DFT results

With HSE, we obtain for the Ge dangling bond backed by Si_2Ge, with added F, in the interface region of SiO2 on a strain-relaxed Si0.5Ge0.5(001) substrate (distance from interface 2 into the Si0.5Ge0.5: 0.6 Å) (remark: one site in one model; the site was built around H, so may be tight; a lower structure may be missing; not checked against measurements) an E_b (>0 bound) vs. interstitial F at 8.8 Å in Si0.5Ge0.5, E_F = E_VBM(Si0.5Ge0.5) of 1.49 eV, a binding energy (positive if bound) relative to interstitial F 8.8 Å into the Si0.5Ge0.5, Fermi level at mid-gap of Si0.5Ge0.5 of 1.95 eV and a ΔE_b (positive if bound) with respect to F_i 8.8 Å deep in the Si0.5Ge0.5, E_F = E_CBM(Si0.5Ge0.5) of 1.08 eV.
Calculations on an As vacancy in the interfacial region between HfO2 and the Ga-terminated GaAs(001) substrate (d = 4.7 Å from interface 1 on the GaAs side, upper GaAs (001) face with cation termination contacting HfO2, 4×Ga coordination) with HISS (remark: one site in one model; the defect moves or rebonds away from this site; not converged with the cell's size; the same calculation in HSE06 missed its lab check) yield an effective U for charge state -1 of 0.56 eV and an effective U for charge state -2 of -0.62 eV.
Calculations on a defect pair of silicon on the lanthanum site and hydrogen in an interstitial position (Si_La–H_i) in hexagonal lanthanum oxide (charge +2, C1 but nearly Cs symmetry, local vibrational mode: the 4th highest of 7, a bend or wag of H across its bond to O) with r²SCAN (remark: may depend on the cell's size and k-points) yield a H→D isotope shift of the defect's harmonic vibrational frequency of -228.3 1/cm, a ν(H)/ν(D) (harmonic, H → D at the defect) of 1.377 and a ²⁸Si→³⁰Si isotope shift of the harmonic frequency for the defect's Si atom of -1.0 1/cm.
Calculations on Ag migration by the vacancy mechanism in Ag (Fm-3m) (self-diffusion) with optB86b-vdW on r²SCAN geometries (remark: not checked against measurements) yield a 3D migration barrier of 0.64 eV.
With transition-state theory on rev-vdW-DF2//r²SCAN+rVV10, we obtain for the reaction SiH2(NEt2)2 → SiH2(NEt2)* + NEt2* (dissociative adsorption) on clean (10-10) facet of wurtzite-phase ZnO (surface cell area 1.34 nm²) (remark: r2SCAN+rVV10 missed its lab check on barriers; a higher saddle may lie on the way; crowded by its periodic images; the saddle may be that of another motion) a log10 of the rate constant in s⁻¹ from the adsorbed state at 100 °C of 1.5, a log10 of the rate constant in s⁻¹ from the adsorbed state at 200 °C of 4.0, a log10 of the rate constant in s⁻¹ from the adsorbed state at 300 °C of 5.6 and a log10 of the rate constant in s⁻¹ from the adsorbed state at 400 °C of 6.7.
With rev-vdW-DF2 with HSE06 band edges, we obtain for manganese on the gallium site (Mn_Ga) in monoclinic GaAl7N8 (gallium aluminum nitride) (Cm) (chemically ordered alloy, elemental reservoirs (Δμ_i = 0 for all species)) (remark: not checked against measurements) a formation energy with the Fermi level at midgap of 1.65 eV and a defect charge state q (E_F at midgap) of 0.00 e.
Calculations on O-deficient site (V_O) with added N close to the a-SiO2/a-InGaZnO4 interface (distance from interface 1 into the amorphous InGaZnO4: 1.3 Å) with HSE (remark: one site in one model; the passivant doesn't stay bonded at the defect) yield an IAO atomic charge of N for the defect in charge state +4 of 0.15 e and a peak single-atom spin from Hirshfeld population analysis, on N, in the +4 charge state of 0.61 μ_B.
Calculations on an O atom (bonded to 3 In and 1 Zn; 3.17 Å from the defect) at an O vacancy (charge +2; the missing O was bonded to 2 In and 1 Zn; nearest metals Zn at 2.2 Å, In at 2.3 Å, In at 2.9 Å, Ga at 3.0 Å and In at 3.6 Å) in In-Ga-Zn oxide (amorphous, 10:1:1 metal atomic ratio) with LAK on r²SCAN geometries (remark: such values missed their lab check; a learned potential made the glass) yield a ¹⁷O C_Q of -3.21 MHz.
With rev-vdW-DF2, we obtain for COOH adsorbed on the Ru(0001) surface precovered with 5.9 × 10^14 O atoms/cm² (1.02 nm² surface supercell) a d(O_ads–Ru_surf), shortest of 2.13 Å, a d(C_ads–Ru_surf), shortest of 2.08 Å, a largest O-C bond length inside the adsorbate of 1.32 Å and an internal O-H bond length of the adsorbate of 0.99 Å.
With r²SCAN, we obtain for F at the Σ5 symmetric tilt grain boundary with [001] tilt axis and (310) GB plane in bcc Ta (best interstitial site found, one segregated atom per 1.04 nm² of boundary plane) (remark: this method missed its lab check) an energy change on moving the solute from an interstitial site in bulk Ta to the segregation site of -1.05 eV.
With optB88-vdW//rev-vdW-DF2, we obtain for Mo((CH3)3CN)2Cl2 adsorbed on Mo(110) precovered with 14.3 Al per nm² (1.75 nm² cell) (remark: the same calculation in rev-vdW-DF2 missed its lab check on clean surfaces; an adsorbed state may be short-lived; it may split as it lands; the clean surface was searched harder than the layer) a change in E_ads with respect to the pristine surface (positive = less strongly bound) of 2.81 eV.
With PBE0-D3(BJ) on r²SCAN+rVV10 geometries, we obtain for the reaction W-O + H2S → W-SH + H-O of one molecule with one W-O bond in WO3 with an amorphous structure (single 1.94 Å bond picked for low TS energy, attacked W 5-fold coordinated by O, leaving O 2-fold coordinated by W, bond angle at that O 105°) (remark: barely checked against measurements; a learned potential made the glass; other bonds change too; its cells are open ones, with large voids; probably about 0.2 eV too low, to judge by coupled cluster on molecules; the search is unsure in glasses with a metal; the attacked bond doesn't fully break; counted from a lower form of the glass) a reaction barrier measured from the free molecule and the empty glass of -0.22 eV.